bare (110)-oriented molybdenum surface, surface Mo atom (bonded to 10 Mo, and to Al of the adsorbate; level with the adsorbate-free surface's top heavy atom; one of 2 alike) beside reacted AlMeCl2 (split into CH3Al (on Mo) and 2 × Cl (on Mo)), surface coverage 0.89 nm⁻² by r2SCAN ΔSCF on r2SCAN+rVV10 geometries (remark: its lab check passed, but had no case like this; other products may be lower) => Mo 3d5/2 binding energy (referenced to the Fermi level, calibrated to one measured line) 227.55 eV, molybdenum 3d5/2 core-electron binding energy shift (ΔCEBE) from the same level in the substrate -0.34 eV, initial-state term of ΔE$_B$(Mo 3d5/2) relative to the substrate line -0.30 eV, core-hole screening contribution to the Mo 3d5/2 BE shift relative to the substrate signal -0.04 eV